First-principles data

## wurtzite AlN with Y on 16.7% of the cation sites, stress-free, one quasi-random Al40Y8N48 cell, uniform polarization reversal through the layered hexagonal structure
r²SCAN+rVV10 results
remark: not checked against measurements
transition-state energy for polarization switching, relative to the initial polar state: 237.4 meV per formula unit
energy difference between the reversed and initial states at fixed dopant positions: 5.2 meV per formula unit

## monoclinic IGZO in No. 10, substitutional Zr on the Ga site, ordered cation arrangement, most stable geometry at each charge q
r2SCAN results
remark: not checked against measurements
relaxation volume at charge +1, Fermi level at the top of the valence band: 11.9 Å3
defect relaxation volume in charge state +1 at E_F = E_CBM: 15.1 Å3
strain derivative of the defect formation energy, dE_f/dε, for biaxial tension in the (001) plane, q = +1, E_F at the VBM: 37 meV/%
rate of change of formation energy with axial tensile strain, stress applied along [100] only, charge +1, electron chemical potential at the valence band maximum: 14 meV/%

## wurtzite GaN with 8.33% Be and 8.33% Zr on the cation sublattice, zero stress, one Ga40Be4Zr4N48 special quasirandom structure (SQS)
r²SCAN+rVV10 results
remark: not checked against measurements
low-frequency dielectric constant for E ⊥ c, clamped cell: 10.47
ε_zz (static, z ∥ c) at constant strain: 12.49

## a-In-Ga-O (cation ratio In:Ga = 1:5), O atom (bonded to 1 In and 2 Ga; 3.77 Å from the defect) at an O vacancy (charge +2; the missing O was bonded to 2 In and 2 Ga; nearest metals Ga at 2.0 Å, In at 2.4 Å, In at 3.0 Å, Ga at 3.1 Å and In at 3.3 Å)
r2SCAN results
remark: such values missed their lab check; a learned potential made the glass; includes a lasting rearrangement of the glass
oxygen-17 quadrupolar coupling C_Q: 5.40 MHz
EFG tensor asymmetry: 0.69

## conversion of HCl and GeH(OH)(GeH3)2 to H2O and GeHCl(GeH3)2 in an aqueous medium, non-ionized species at 1 mol·L⁻¹ in pure water, solvent not modeled explicitly
DLPNO-CCSD(T)/CBS//B3LYP-D4 plus ωB97M-V/SMD solvation results
remark: checked against only a few measurements
reaction Gibbs energy Δ_rG at 25 °C: -58.4 kJ/mol

## α-aluminum oxide, substitutional Se on the O site, spin magnetic moments of 0 and 1 μB in charge states +6 and +5, respectively
r2SCAN results
remark: it has rearranged away from the named sites; an unsure charge correction; one charge would lose its carrier to a band; such barriers missed their lab check, and real ones can be far lower
classical barrier for hole capture at charge state +5 (configuration-coordinate diagram): 0.78 eV
non-radiative hole-capture barrier by Marcus theory, starting from charge state +5: 0.76 eV

## β-Si3N4(0001) with 6.0 NH2 and 6.0 NH per nm², loss peak (mostly the scissor of NH2 bonded to Si) in the infrared difference spectrum (after less before, reacting groups only, field normal to the surface, 20 cm-1 line width) of the step N-H* + Hf(NMe2)4 → N-Hf(NMe2)3* + HNMe2, 1.5 nm² cell
r²SCAN+rVV10 results
remark: not checked against measurements; the product may have lower forms
loss of infrared intensity per cell, expressed as that of a single line of equal height: 120 km/mol

## amorphous In-Ga-Zn oxide (In:Ga:Zn = 4:1:1), O atom (neighbours Zn at 1.93 Å (which has 4 O), In at 2.11 Å (5 O), In at 2.14 Å (5 O); H at 2.25 Å; 2.25 Å from the defect) at interstitial H (charge 0; as H on metal; nearest metals Zn at 1.7 Å, In at 2.5 Å, In at 2.7 Å, Zn at 2.9 Å and In at 3.1 Å)
r2SCAN results
remark: a learned potential made the glass; the structure isn't a minimum in HSE06; this form is never the stable one in HSE06
oxygen-17 isotropic hyperfine coupling (HFC): -52.0 MHz
oxygen-17 principal hyperfine parameter A of smallest magnitude: -22.0 MHz
intermediate-magnitude principal component of the oxygen-17 hyperfine interaction: -22.0 MHz
principal value of A(¹⁷O) with the largest magnitude: -113 MHz

## clean TiN(100), reaction aniline → NHPh* + H* (by N-H scission, with the H going to the surface's N), A = 1.16 nm² per cell
r²SCAN+rVV10 results
remark: not checked against measurements
reaction energy to the adsorbed products, relative to the separated reactants: -0.71 eV

## 4H-silicon carbide in No. 186, substitutional Se on the C site, 4H, hexagonal carbon site, neutral charge state, defect density 1e20 cm⁻³
HSE06 (partly with r²SCAN force constants) + T-matrix and Boltzmann transport results
remark: the same calculation in r2SCAN missed its lab check; from a small supercell, whose images affect the defect strongly
κ_lat perpendicular to c at room temperature: 181 W m-1 K-1
lattice thermal conductivity along the c axis at room temperature: 162 W m-1 K-1

## non-crystalline In–Ga–Zn oxide with [In]:[Ga]:[Zn] = 2:2:1, O atom (neighbours Ga at 1.80 Å (which has 4 O), Ga at 1.80 Å (4 O); 2.92 Å from the defect) at interstitial H (charge -1; as H on metal; nearest metals Ga at 1.7 Å, Zn at 1.8 Å, Zn at 2.7 Å, Ga at 3.0 Å and Ga at 3.1 Å)
r2SCAN results
remark: not checked against measurements; a learned potential made the glass; usually not the lowest form at this charge; without the cell's charged background, about 0.2 eV higher per unit of positive charge; with the core hole its sign may differ
initial-state O 1s core-level binding energy shift relative to the O average in the defect-free film: -0.48 eV
defect-induced initial-state shift in the O 1s binding energy of the same atom: -0.81 eV

## •Si≡N3 defect near the interface of Si3N4 on polar-face Al0.25Ga0.75N, 5.1 Å into the amorphous Si3N4 from interface 2, the N face, (000-1), of Al0.25Ga0.75N against Si3N4, total charge +1, reaction: Si-H + H on an anion → bare Si + H2
HSE06 results
remark: one path at one site in one model; the H2 is bound to the site; the reactants have a lower arrangement; not checked against measurements
initial state (IS) energy with the zero set at the noninteracting neutral dangling bond, gas-phase H2 and Al0.25Ga0.75N valence-band-edge hole: -3.43 eV

## amorphous In-Ga oxide (In:Ga = 3:1), O atom (bonded to 1 In and 2 Ga at 1.86 to 2.11 Å), defect-free, quenched sample 4
r2SCAN results
remark: such values missed their lab check; a learned potential made the glass
oxygen-17 quadrupolar coupling C_Q: 3.07 MHz
EFG tensor asymmetry: 0.45

## diamond cubic silicon, complex of interstitial Fe and substitutional Zn, charge 0, spin 2, about Cs symmetry, nucleus: Si with 4 Si at 2.34 to 2.36 Å, 4.81 Å from the atom with the most spin, mean of 2 alike
DD-PBE0 on HSE06 geometries results
site spin magnetisation (Voronoi-cell integration): 0.039 electrons

## interstitial H near the interface of amorphous Al2O3 on β-Ga2O3(-201), 1.2 Å deep in the amorphous Al2O3 measured from interface #2, number of bonds: 1 to O for charge +1 e, 1 to Ga for charge -1 e
HSE06 results
remark: one site in one model
total spin magnetic moment (q = +1): 0.00 Bohr magnetons
d(H–O), shortest bond of the H atom, q = +1: 0.969 angstrom
IAO charge of the H atom, charge state +1: 0.41 e

## amorphous SiO2 with 4.1 OH/nm², band of the O-H stretch of hydrogen-bonded OH bonded to Si (the higher in wavenumber of 2 such; one mode per cell) at the reacting site before the step O-H* + O-SiH3* → (O)2SiH2* + H2 (earlier: SiH3(NiPr2) binds at O-H and loses NiPr2 as HNiPr2), in-plane cell area of 1.5 nm²
rev-vdW-DF2 results
remark: one small patch, and a learned potential made the glass
average length of the stretching bonds: 0.981 angstrom

## gaseous Ru(MeCp)(NH2)⁺, doublet, cation of: amido(methylcyclopentadienyl)ruthenium
ωB97X-D3(BJ) results
E_ZPE: 3.809 eV

## non-crystalline In–Ga–Zn oxide with [In]:[Ga]:[Zn] = 1:3:6, Ga atom (bonded to 5 O; to 4 O without the defect; 2.36 Å from the defect) at an O vacancy holding two H (charge +2; as one H on metal and a hydroxyl; the missing O was bonded to 1 In, 1 Ga and 1 Zn; nearest metals Ga at 2.1 Å, Zn at 2.5 Å, In at 2.7 Å, Zn at 3.3 Å and Ga at 3.5 Å)
LAK on r²SCAN geometries results
remark: such values missed their lab check; a learned potential made the glass
⁷¹Ga quadrupole coupling C_Q (eQV_zz/h): 26.7 MHz

## Ir(111) surface with a 1/4 ML (2×2) oxygen overlayer in fcc hollow sites, surface Ir atom (bonded to O and 9 Ir, and to O of the adsorbate; 1.1 Å below the adsorbate-free surface's top heavy atom; one of 2 alike) beside intact adsorbed O3, surface coverage 0.98 nm⁻²
r²SCAN+rVV10 results
remark: at best metastable, as a reacted form is lower
interatomic distance between bonded Ir and O atoms: 2.04 angstrom
shortest Ir-Ir bond distance: 2.61 angstrom
longest Ir–Ir bond: 2.91 angstrom
Ir–O(ads) bond length: 2.16 angstrom

## Si dangling bond (backed by two Si and one Ge) with N in place of the Si near the interface of HfO2/SiO2 on Si0.75Ge0.25(001) strained to Si, Si0.75Ge0.25 side, 0.5 Å from interface 1, i.e. the upper (001) face of Si0.75Ge0.25 meeting SiO2
TASK results
remark: one site in one model; the same calculation in HSE06 missed its lab check
(0/-1) charge transition level above the VBM of Si0.75Ge0.25: 0.79 eV

## MnP-type tungsten phosphide, DFT-r2SCAN optimised structure, b_0 < a_0 < c_0
PBEsol + Boltzmann transport with a constant mean free path results
remark: the same calculation in r2SCAN missed its lab check; so anisotropic that a polycrystal's value can lie far from the mean
ordinary Hall coefficient R_0 at 295 K in a weak field parallel to a (negative for electron-like carriers): -2.69 ×10⁻¹⁰ m³/C
normal Hall coefficient at 295 K (low field along b, negative for n-type conduction): -6.91 ×10⁻¹⁰ m³/C
weak-field ordinary Hall constant at 295 K for a c-axis field (positive if hole-like): 2.48 ×10⁻¹⁰ m³/C
ordinary ⟨R_H⟩ (295 K, B → 0, orientation average): -2.37 ×10⁻¹⁰ m³/C

## zero-bias (short-circuit) capacitor with Mo(110) contacts on both sides of a P21/c Hf0.5Zr0.5O2(001) layer, 8 cation planes thick, ordered alloy, clamped to the polar phase's lattice, twofold axis a along the polar phase's long axis, bcc Mo strained to fit the film, abrupt single-domain model
r²SCAN+rVV10 results
remark: not checked against measurements
magnitude of the out-of-plane electric field in the film: 0.2 MV/cm

## gas-phase dissociative ionization e⁻ + SeH(NHMe) → Se(NHMe)⁺ + H + 2 e⁻
PBE0-D3(BJ)//ωB97X-D3(BJ) results
remark: not checked against measurements
thermodynamic threshold energy at 0 K: 10.81 eV

## splitting of the germanium–hydrogen bond of Ge(SiH3)2F–H (a cluster mimicking SiGe) by the OH⁻ anion in water, 3 additional explicit H₂O, etchant at 1 mol L⁻¹, associative reaction path
LC-ωPBE-D3(BJ)/SMD//B3LYP-D4 results
remark: this method missed its lab check; the change with temperature is unreliable; ωB97M-V's barriers for Ge and SiGe are far above those from measured etch rates
log₁₀(k_TST/s⁻¹) per bond (80 °C, [etchant] = 1 M): -3.3

## gaseous SiMe2(OEt)2, name: diethoxydimethylsilane
ωB97X-D3(BJ) results
E_ZPE: 5.931 eV

## gaseous TeMe(vinyl), name: methyl(vinyl)tellurium
binary-encounter-Bethe (BEB) theory on Hartree-Fock orbitals with an ωB97M-V threshold results
remark: not checked against measurements
rate coefficient for ionization by electron impact (Maxwell–Boltzmann distribution, k_BT_e = 2 eV): 9.7e-16 m³/s
rate coefficient for ionization by electron impact (Maxwell–Boltzmann distribution, k_BT_e = 3 eV): 5.4e-15 m³/s
rate coefficient for ionization by electron impact (Maxwell–Boltzmann distribution, k_BT_e = 5 eV): 2.6e-14 m³/s
rate coefficient for ionization by electron impact (Maxwell–Boltzmann distribution, k_BT_e = 10 eV): 1.1e-13 m³/s

## non-crystalline In–Ga–Zn oxide with [In]:[Ga]:[Zn] = 5:1:3, 24 Zn atoms, pristine structure from quench run 2
r2SCAN results
remark: such values missed their lab check; a learned potential made the glass
average absolute nuclear quadrupole coupling constant C_Q of ⁶⁷Zn across all sites: 21.2 MHz
mean absolute value of C_Q (e²qQ/h) for ⁶⁷Zn in the 17 ZnO4 polyhedra: 23.9 MHz
mean absolute value of C_Q (e²qQ/h) for ⁶⁷Zn in the 7 ZnO5 polyhedra: 14.8 MHz

## organosilicate glass (SiCOH) with one methyl group to each Si (modelled as Si22C22O33H66), reaction Si-CH3 + NH3 → Si-NH2 + CH4 of one molecule with one Si-CH3 bond, at one 1.84 Å bond picked for a low product, with the attacked Si bonded to 3 O and 1 C, and the leaving C to 3 H and 1 Si at angles of 110°, 112° and 112° to the bond, before the molecule comes
r²SCAN+rVV10 results
remark: the glass is a bond-switching model
QTAIM charge of the attacked Si center: 3.14 e
net atomic charge of the leaving C from Bader analysis: -0.75 e

## Al replacing In near the interface of an amorphous HfO2 layer on amorphous In2O3, 3.0 Å into the a-In2O3 from interface 1
HISS results
remark: one site in one model; a metastable level in HSE06; the glass itself may hold the carrier; the same calculation in HSE06 missed its lab check
ε(+2/+1) − E_VBM, a-In2O3: 2.72 eV

## SiH3Br/Mo(111)
optB88-vdW//rev-vdW-DF2 results
remark: the same calculation in rev-vdW-DF2 missed its lab check on binding energies
Gibbs free energy change on adsorption (harmonic) at 200 °C and 10 Pa: -0.88 eV
Gibbs free energy change on adsorption (harmonic) at 300 °C and 10 Pa: -0.63 eV
Gibbs free energy change on adsorption (harmonic) at 400 °C and 10 Pa: -0.40 eV

## H/GaN(0001), reaction Ga(CH3)3(g) + H* → Ga(CH3)2* + CH4(g) (exchange with a surface group; the molecule's C atom bonds to the surface group's H atom, and the rest of the molecule stays on the surface) at a surface Ga atom, H coverage of 3/4 monolayer, surface supercell of 1.05 nm²
rev-vdW-DF2//r²SCAN+rVV10 results
remark: not checked against measurements; other bonds change too; the product isn't quite the equation's
E(separated products) − E(separated reactants): 0.16 eV
pre-desorption reaction energy, from separated reactants to adsorbed products: 0.04 eV
product desorption energy: 0.12 eV

## rhodium thermal ALD on Rh(111), precursor RhF6, second reactant NH3, third reactant H2, doses: 10 Pa for 2 s then 100 Pa for 10 s then 100 Pa for 10 s, with 5 s purges
a mean-field microkinetic model on rev-vdW-DF2 (worse than guessing on published processes) results
remark: this model missed its lab check; saturation is unsure, as dense layers rebuild the surface; no growth of Rh; that may be false, as this functional puts deposition too far uphill; a gap in growth may be false, as a full layer can jam in the model
net areal density of Rh atoms added per cycle at 200 °C: 0.060 atoms/nm²